crystal; symmetry; case; theory; result; experimental value
orthorhombic Cs2Te; Pnma, no. 62; -; evGW0; calculated band-gap energy 3.66 eV; band gap 3.2 eV (p-type)
LiCu7P16; P1; no spin; DFT-r2SCAN; atomic volume 16.1 Å³/atom; -
tetragonal double perovskite GaSr2SbO6; -; -; HSE06 with spin-orbit coupling where it matters, over all directions; electron effective mass 0.29 m0; -
CeCr(BO3)2; R-3; -; r2SCAN+U; calculated Eg (direct) 1.11 eV; -
rhombohedral ordered HgTe0.8Se0.2; R3m, no. 160; neutral point defect V_Hg; r2SCAN+rVV10; ΔM_tot per vacancy 0.00 μ_B; -
tetragonal CoFe6Si; P4/mmm, no. 123; -; r2SCAN+rVV10; "G-modulus 91 GPa; Young's modulus of elasticity 236 GPa"; -
MnP-type RhSb; -; -; r2SCAN+rVV10; formation energy from the elements -0.53 eV/atom; -
half-Heusler MgLiP; -; (110) surface; the study of adsorption in HSE06 (starting from r2SCAN+rVV10's structures); adsorption energy E_ads of CO calculated with the HSE06 hybrid functional -0.28 eV; -
PrNiGe2; Cmcm; -; DFT-r2SCAN; formation energy from the elements -0.78 eV/atom; -
cubic Mn7YO12; Im-3, no. 204; -; DFT-r2SCAN; "maximum atomic magnetic moment μ_max 3.43 μ_B; Js 1.61 T; unsigned degree of spin polarisation at EF 100 %; lowest energy among non-FM spin configurations, referenced to FM 6 meV per magnetic atom"; -
orthorhombic Gd4C2Cl5; Immm, no. 71; -; DFT-r2SCAN; "G-modulus 19 GPa; Young's modulus of elasticity 50 GPa"; -
Ca5Si3; I4/mcm; -; DFT-r2SCAN; "G-modulus 31 GPa; Young's modulus of elasticity 75 GPa"; -
trigonal GeAs4Se7; P-3m1, no. 164; -; r2SCAN+rVV10; formation energy from the elements -0.11 eV/atom; -
triclinic SnTm8Pb15Sb8O48; P1, no. 1; (1-10) surface; DFT-r2SCAN; surface energy 0.82 J/m^2; -
triclinic Sn7ZrBa16S32; P1, no. 1; -; r2SCAN+rVV10; formation energy from the elements -1.76 eV/atom; -
tetragonal UCs2O4; I4/mmm, no. 139; -; r2SCAN+rVV10; "mass density 6.65 g/cc; E_hull (compound itself excluded from the hull) -107 meV atom⁻¹; cohesive energy (E_coh) 5.59 eV/atom"; density 6.59 g/cm³ (ceramic, 298 K, theoretical density from X-ray lattice parameters, spark plasma sintered sample, powder XRD)
Ruddlesden-Popper CoNdSrO4; I4mm, no. 107; -; r2SCAN, of the electrons alone, at long wavelengths; "birefringence 0.137; refr. index 2.471"; -
Cu3TaSe3S; R3m; -; DFT-r2SCAN; "mass density 6.00 g/cc; E_hull (compound itself excluded from the hull) -1 meV atom⁻¹; cohesive energy (E_coh) 4.40 eV/atom"; -
monoclinic Y2Ba2O5; C2/m, no. 12; point defect N_O; the study of a defect (r2SCAN, against HSE06's band edges); defect formation energy E_f (EF at midgap, most favorable chemical potentials) 1.61 eV; -
alpha-V2O5; -; -; DFT-r2SCAN; formation energy from the elements -2.47 eV/atom; formation enthalpy -1552 kJ/mol (298 K)
tetragonal GaTi8C4; I4/m, no. 87; -; DFT-r2SCAN; "G-modulus 72 GPa; Young's modulus of elasticity 186 GPa"; -
monoclinic W4Nb; C2/m, no. 12; -; DFT-r2SCAN; atomic volume 16.2 Å³/atom; -
triclinic K2LiTa6O24P3; P1, no. 1; (111) surface; DFT-r2SCAN; surface energy 0.73 J/m^2; -
tetragonal ordered Ga0.25Al0.75Sb; I-42m, no. 121; (102) surface; RPBE; energy of hydrogen adsorption with the revised Perdew–Burke–Ernzerhof (RPBE) functional 0.59 eV; -
HfRhSi; Pnma; dilute Ca solute; DFT-r2SCAN; "calcium heat of solution -0.13 eV; enthalpy of dissolution per Ca atom at saturation 0.89 eV; Ca-induced volume change per dopant atom 5.7 Å3"; -
A15 Zr3Au; Pm-3n; (221) surface; DFT-r2SCAN; work function φ 3.50 eV; -
rhombohedral ZrHf2N2; R-3m, no. 166; (01-15) surface; DFT-r2SCAN; r²SCAN ΔE_ads(F) -3.098 eV; -
orthorhombic Zn2Pd3Mg3; Immm, no. 71; -; r2SCAN+rVV10; "mass density 7.16 g/cc; E_hull (compound itself excluded from the hull) 23 meV atom⁻¹; cohesive energy (E_coh) 3.32 eV/atom; density of states at the Fermi level 0.24 per eV per atom"; -
orthorhombic CaGeN2; Pbca, no. 61; -; DFT-HSE06; calculated band-gap energy 4.01 eV; -
triclinic V6LiSe8; P1, no. 1; -; r2SCAN+rVV10; calculated band-gap energy 0.00 eV; -
BaAgTeF; P4/nmm; -; r2SCAN+rVV10, without spin-orbit coupling, averaged at 300 K, over all directions; mean hole effective mass mh* 0.69 m0; -
cubic ordered Zr0.75Ti0.25N; Pm-3m, no. 221; -; DFT-r2SCAN; "mass density 6.80 g/cc; E_hull (compound itself excluded from the hull) 62 meV atom⁻¹; cohesive energy (E_coh) 6.99 eV/atom; density of states at the Fermi level 0.39 per eV per atom"; -